With r2SCAN+rVV10, we obtain for Zr2TaSe6 (space group C2/m) a D(EF) of 0.31 per eV per atom. Calculations on monoclinic barium selenite (space group P2_1/m, No. 11) with r²SCAN yield a distance between the nearest selenium and oxygen atoms of 1.70 angstrom and a distance between the nearest barium and oxygen atoms of 2.78 angstrom. Calculations on triclinic PbRh2(SeO3)4 (space group P1, No. 1) with r²SCAN yield a 6s orbital population per Pb atom (occupied states) of 1.9, a centre of gravity of the occupied Pb 6s states with respect to the top of the valence band of -6.38 eV, a 6p orbital population per Pb atom (occupied states) of 0.8, a centre of gravity of the occupied Pb 6p states with respect to the top of the valence band of -3.98 eV, a 4d orbital population per Rh atom (occupied states) of 7.2 and a centre of gravity of the occupied Rh 4d states with respect to the top of the valence band of -2.08 eV. Calculations on orthorhombic Y2Ga (space group Pnma, No. 62) with r²SCAN yield a magnetic moment of 0.34 Bohr magnetons per atom. With r2SCAN+rVV10, we obtain for monoclinic KNH2SeO3 (space group P2_1/c, No. 14) a distance between the nearest nitrogen and hydrogen atoms of 1.03 angstrom, a distance between the nearest selenium and oxygen atoms of 1.63 angstrom and a distance between the nearest potassium and oxygen atoms of 2.70 angstrom. Calculations on tetragonal Cs2TiI2Br4 (space group I4/mmm, No. 139) with r2SCAN+rVV10 yield an electron DOS effective mass of 5.1 m₀, an effective DOS Nc (T = 300 K) of 2.9e+20 per cm³, a ΔE to next CB of 0.00 eV, a valence-band hole effective mass of 1.2 m₀, a m*_DOS,h of 2.8 m₀ and an effective density of states at the valence band edge at 300 K of 1.2e+20 per cm³. Calculations on cubic Al4SbAs3 (space group P-43m, No. 215) with r2SCAN+rVV10 yield an asymmetry parameter of the electric field gradient at As of 0.00, a magnitude of CQ(As) of 23.5 MHz and a highest As NQR frequency of 11.8 MHz. With r²SCAN, we obtain for Ag2Au3In2 (space group C2/m) a N_4d(EF) of Ag in states/(eV·Ag atom) of 0.051, a N_5d(EF) of Au in states/(eV·Au atom) of 0.071, a N_5s(EF) of In in states/(eV·In atom) of 0.13 and a N_5p(EF) of In in states/(eV·In atom) of 0.37. Calculations on monoclinic K5PaS5 (space group C2/m, No. 12) with HSE06 yield a calculated lowest direct bandgap of 3.19 eV, a calculated E_gap with SO coupling of 2.95 eV and a calculated smallest same-k valence-to-conduction gap with SOC of 2.95 eV. With r²SCAN, we obtain for tetragonal Y2Rh4GaGe3 (space group P-4m2, No. 115) a shear modulus of 37.3 GPa, a modulus of elasticity in tension of 103 GPa, a Poisson's ratio σ of 0.39, a calculated density of 8.32 g/cc, a K of 151 GPa and a Ranganathan–Ostoja-Starzewski anisotropy index of 0.22. Calculations on monoclinic CoRh2IrO8 (space group P2/m, No. 10) with r2SCAN+U yield a plasma frequency ωp of 2.19 eV, an RMS Fermi velocity of 2.12 ×10⁵ m/s, a ρ0 × λ of 23.4 ×10⁻¹⁶ Ω m², a minimum plasma energy ħω_p of 1.76 eV, a maximum plasma frequency of 2.77 eV and a product of bulk resistivity and mean free path (ρ0λ) along the optimal axis of 16.3 ×10⁻¹⁶ Ω m². With r²SCAN, we obtain for delta-Ga (space group R-3m) a D(EF) of 0.34 per eV per atom.